amorphous InGaZnO4 (cooled at 270 K/ps), In atom (bonded to 6 O; to 5 O without the defect; 3.29 Å from the defect) at interstitial H (charge -1; as H on metal; nearest metals In at 1.8 Å, Zn at 2.0 Å, Zn at 2.5 Å, Ga at 3.2 Å and Zn at 3.2 Å) by r2SCAN (remark: not checked against measurements; a learned potential made the glass; usually not the lowest form at this charge; includes a lasting rearrangement of the glass; without the cell's charged background, about 0.2 eV higher per unit of positive charge; with the core hole its sign may differ) -> ΔEB(In 1s, initial state) with respect to the pristine-film In average -0.29 eV, In 1s BE shift (initial state only, same atom, defective minus pristine) -0.57 eV
amorphous multicomponent oxide with In, Ga and Zn cations in a mole ratio of 2:1:1, In atom (bonded to 6 O; 3.03 Å from the defect) at interstitial H (charge -1; as a hydroxyl; nearest metals Zn at 2.4 Å, Ga at 2.9 Å, In at 2.9 Å, In at 2.9 Å and In at 3.0 Å) by r2SCAN (remark: not checked against measurements; a learned potential made the glass; it may ionize in a larger cell; metals trap two of the electrons, and in HSE06 such forms are almost never as stable as charge +1; without the cell's charged background, about 0.2 eV higher per unit of positive charge; with the core hole its sign may differ) -> ΔEB(In 1s, initial state) with respect to the pristine-film In average -0.50 eV, In 1s BE shift (initial state only, same atom, defective minus pristine) -0.24 eV
amorphous multicomponent oxide with In, Ga and Zn cations in a mole ratio of 2:1:2, In atom (bonded to 5 O; 3.86 Å from the defect) at interstitial H (charge +1; as a hydroxyl; nearest metals Ga at 2.3 Å, Ga at 2.3 Å, Zn at 2.7 Å, In at 2.8 Å and Zn at 3.0 Å) by r2SCAN (remark: not checked against measurements; a learned potential made the glass; without the cell's charged background, about 0.2 eV higher per unit of positive charge; with the core hole its sign may differ) -> ΔEB(In 1s, initial state) with respect to the pristine-film In average 0.19 eV, In 1s BE shift (initial state only, same atom, defective minus pristine) -0.08 eV
a-InZnO (In:Zn = 5:1), In atom (bonded to 5 O; 2.68 Å from the defect) at interstitial H (charge -1; as a hydroxyl; nearest metals In at 2.7 Å, In at 2.8 Å, In at 2.8 Å, In at 2.8 Å and In at 2.9 Å) by r2SCAN (remark: not checked against measurements; a learned potential made the glass; metals trap two of the electrons, and in HSE06 such forms are almost never as stable as charge +1; includes a lasting rearrangement of the glass; without the cell's charged background, about 0.2 eV higher per unit of positive charge; with the core hole its sign may differ) -> ΔEB(In 1s, initial state) with respect to the pristine-film In average 0.35 eV, In 1s BE shift (initial state only, same atom, defective minus pristine) -0.05 eV
amorphous In-Ga-Zn oxide (In:Ga:Zn = 4:1:1), In atom (bonded to 6 O; 3.54 Å from the defect) at an O vacancy holding one H (charge +1; as H on metal; the missing O was bonded to 2 In and 1 Ga; nearest metals In at 2.0 Å, In at 2.2 Å, Ga at 2.9 Å, In at 3.3 Å and In at 3.9 Å) by r2SCAN (remark: not checked against measurements; a learned potential made the glass; includes a lasting rearrangement of the glass; without the cell's charged background, about 0.2 eV higher per unit of positive charge; with the core hole its sign may differ) -> ΔEB(In 1s, initial state) with respect to the pristine-film In average 0.16 eV, In 1s BE shift (initial state only, same atom, defective minus pristine) 0.11 eV
amorphous multicomponent oxide with In, Ga and Zn cations in a mole ratio of 3:1:1, In atom (bonded to 5 O and 1 H; to 6 O without the defect; 2.37 Å from the defect) at an O vacancy holding one H (charge -1; as H on metal; the missing O was bonded to 3 In and 1 Ga; nearest metals Ga at 1.4 Å, In at 2.0 Å, In at 2.5 Å, In at 3.6 Å and Ga at 3.9 Å) by r2SCAN (remark: not checked against measurements; a learned potential made the glass; metals trap two of the electrons, and in HSE06 such forms are almost never as stable as charge +1; without the cell's charged background, about 0.2 eV higher per unit of positive charge; with the core hole its sign may differ) -> ΔEB(In 1s, initial state) with respect to the pristine-film In average 0.07 eV, In 1s BE shift (initial state only, same atom, defective minus pristine) 0.23 eV
a-InGaO (In:Ga = 3:1), In atom (bonded to 6 O; 3.70 Å from the defect) at an O vacancy (charge 0; the missing O was bonded to 3 In and 1 Ga; nearest metals Ga at 1.6 Å, In at 1.9 Å, In at 2.4 Å, In at 2.5 Å and In at 3.7 Å) by r2SCAN (remark: not checked against measurements; a learned potential made the glass; with the core hole its sign may differ) -> ΔEB(In 1s, initial state) with respect to the pristine-film In average 0.03 eV, In 1s BE shift (initial state only, same atom, defective minus pristine) -0.05 eV
amorphous multicomponent oxide with In, Ga and Zn cations in a mole ratio of 3:1:2, In atom (with a share of the trapped electrons; neighbours O at 2.13, 2.17, 2.39 and 2.42 Å; nearest metal Zn at 2.63 Å; 2.0 Å from the defect) at an O vacancy (charge 0; the missing O was bonded to 3 In and 1 Zn; nearest metals Zn at 1.5 Å, In at 2.0 Å, In at 2.4 Å, In at 2.7 Å and In at 3.4 Å) by r2SCAN (remark: not checked against measurements; a learned potential made the glass; includes a lasting rearrangement of the glass; with the core hole its sign may differ) -> ΔEB(In 1s, initial state) with respect to the pristine-film In average 0.18 eV, In 1s BE shift (initial state only, same atom, defective minus pristine) 0.23 eV
amorphous multicomponent oxide with In, Ga and Zn cations in a mole ratio of 2:1:3, In atom (bonded to 5 O; 2.61 Å from the defect) at an O vacancy holding one H (charge +1; as H on metal; the missing O was bonded to 1 In, 2 Ga and 1 Zn; nearest metals Ga at 1.8 Å, Zn at 2.0 Å, Ga at 2.3 Å, In at 2.6 Å and In at 3.3 Å) by r2SCAN (remark: not checked against measurements; a learned potential made the glass; without the cell's charged background, about 0.2 eV higher per unit of positive charge; with the core hole its sign may differ) -> ΔEB(In 1s, initial state) with respect to the pristine-film In average 0.00 eV, In 1s BE shift (initial state only, same atom, defective minus pristine) 0.07 eV
amorphous In-Zn oxide (In:Zn = 1:1), In atom (with a share of the trapped electrons; neighbours O at 2.16, 2.21 and 2.26 Å; nearest metal Zn at 2.74 Å; 2.02 Å from the defect) at an O vacancy (charge 0; the missing O was bonded to 3 In and 1 Zn; nearest metals Zn at 1.8 Å, In at 2.0 Å, In at 2.5 Å, In at 2.7 Å and Zn at 2.8 Å) by r2SCAN (remark: not checked against measurements; a learned potential made the glass; with the core hole its sign may differ) -> ΔEB(In 1s, initial state) with respect to the pristine-film In average 0.31 eV, In 1s BE shift (initial state only, same atom, defective minus pristine) 0.20 eV
amorphous multicomponent oxide with In, Ga and Zn cations in a mole ratio of 10:1:1, In atom (bonded to 6 O; 3.73 Å from the defect) at interstitial H (charge +1; as a hydroxyl; nearest metals In at 2.6 Å, In at 2.6 Å, In at 3.0 Å, In at 3.1 Å and In at 3.2 Å) by r2SCAN (remark: not checked against measurements; a learned potential made the glass; includes a lasting rearrangement of the glass; without the cell's charged background, about 0.2 eV higher per unit of positive charge; with the core hole its sign may differ) -> ΔEB(In 1s, initial state) with respect to the pristine-film In average -0.16 eV, In 1s BE shift (initial state only, same atom, defective minus pristine) 0.07 eV
amorphous multicomponent oxide with In, Ga and Zn cations in a mole ratio of 4:2:3, In atom (bonded to 5 O; 3.93 Å from the defect) at an O vacancy holding two H (charge +2; as one H on metal and a hydroxyl; the missing O was bonded to 1 In, 1 Ga and 2 Zn; nearest metals Ga at 1.8 Å, Zn at 2.1 Å, In at 2.5 Å, Zn at 2.9 Å and Zn at 3.5 Å) by r2SCAN (remark: not checked against measurements; a learned potential made the glass; without the cell's charged background, about 0.2 eV higher per unit of positive charge; with the core hole its sign may differ) -> ΔEB(In 1s, initial state) with respect to the pristine-film In average 0.31 eV, In 1s BE shift (initial state only, same atom, defective minus pristine) 0.13 eV